{"formula": "clean Cu(100) surface", "case": "recoil ejection of Cu from the surface, kick 25° from the outward normal at a random open azimuth to the Cu atom, which has 8 Cu-Cu bonds to the surface and is outermost, 1.01 nm² cell at 0 K, one trajectory after a recoil of 6.872 eV", "xc": "r²SCAN molecular dynamics", "remark": "may be off, as the trajectory didn't conserve energy well", "magnetization integrated over the atomic spheres of the Cu at 12.98 fs [μ_B]": 0.00, "magnetization integrated over the atomic spheres of the Cu at 25.57 fs [μ_B]": 0.00, "magnetization integrated over the atomic spheres of the Cu at 38.93 fs [μ_B]": 0.00, "magnetization integrated over the atomic spheres of the Cu at 55.57 fs [μ_B]": 0.00, "magnetization integrated over the atomic spheres of the Cu at 73.52 fs [μ_B]": 0.00, "magnetization integrated over the atomic spheres of the Cu at 92.99 fs [μ_B]": 0.00}
{"formula": "bare TiN(100)", "case": "ordered monolayer of the thiol C7H8S (R-SH → RS* + ½ H2, R = benzyl), 3.74 molecules per nm², 1 per cell", "xc": "optB88-vdW on rev-vdW-DF2 geometries", "remark": "not checked against measurements", "monolayer formation energy per molecule from the uncoated substrate and the vapor (negative values favorable) [eV]": -1.80}
{"formula": "amorphous In-Ga oxide (In:Ga = 1:2)", "case": "Ga atom (neighbours O at 1.90, 1.98, 2.04 and 2.04 Å; H at 1.57 Å; nearest metal Ga at 3.12 Å; 1.57 Å from the defect) at an O vacancy holding two H (charge 0; as two H on metals; the missing O was bonded to 1 In and 2 Ga; nearest metals Ga at 2.0 Å, Ga at 2.2 Å, In at 2.3 Å, Ga at 2.8 Å and Ga at 3.5 Å)", "xc": "LAK ΔSCF on r²SCAN geometries", "remark": "not checked against measurements; a learned potential made the glass", "Ga 2p BE shift vs. mean Ga BE of the defect-free film [eV]": -0.56}
{"formula": "bare anatase TiO2(101)", "case": "F atom (bonded to Mo; F-Mo 1.84 Å; one of 2 alike) of intact adsorbed MoF6, coverage 0.86 per nm²", "xc": "PBEsol ΔSCF on r²SCAN+rVV10 geometries", "remark": "its lab check passed, but had no case like this; at best metastable, as a reacted form is lower", "F 1s core-level binding energy (CLBE, from the surface's pre-adsorption vacuum level, aligned to one measured peak) [eV]": 690.27}
{"formula": "interstitial C near the interface of nitrided SiO2 on the polar faces of 4H-SiC", "case": "5.5 Å into the amorphous SiO2 from interface 1, the Si face, (0001), of 4H-SiC against nitrided SiO2, bonded to 1 O + 1 Si at charge +2, bonded to 1 O + 2 Si at charge -1", "xc": "HSE06", "remark": "one site in one model", "total spin moment in charge state +1 [μ_B]": 1, "shortest bond length of the C atom, to O, charge state +1 [Å]": 1.210, "partial charge of the carbon atom from intrinsic atomic orbitals, charge state +1 [e]": 0.11, "maximum on-site spin moment from Hirshfeld partitioning, on C, charge state +1 [μ_B]": 0.61}
{"formula": "H-terminated Ge(110) except at the reaction site", "case": "reaction PCl3(g) → PCl2* + Cl* (dissociative adsorption) at two bonded surface atoms (bare Ge and bare Ge), 1.36 nm² cell", "xc": "r²SCAN+rVV10", "remark": "not checked against measurements", "ΔE_ads before reaction (negative if bound) [eV]": -0.59, "E(product) − E(separated reactants) [eV]": -2.28}
{"formula": "hafnon (hafnium silicate)", "case": "Mn_Hf center, charge -1, spin 2, about C2v symmetry, nucleus: Mn with 6 O at 1.97 to 2.22 Å, part of the defect and with the most spin", "xc": "PBEsol on HSE06 geometries", "spin density integrated over the atom's Voronoi cell [electrons]": 3.691}
{"formula": "AlIr", "sg": "Pm-3m", "case": "fluorine atoms randomly occupying iridium lattice sites, 11.8 per 100 lattice sites, or 24% of the Ir sites", "xc": "GGA-PBEsol", "remark": "the lattice partly rebuilt itself on relaxing; not fully relaxed", "minimum F–F nearest-neighbor distance [Å]": 2.15, "shortest F–Ir distance [Å]": 2.31, "shortest F–Al distance [Å]": 1.77, "minimum Ir–Ir nearest-neighbor distance [Å]": 2.78, "shortest Ir–Al distance [Å]": 2.36, "minimum Al–Al nearest-neighbor distance [Å]": 2.67}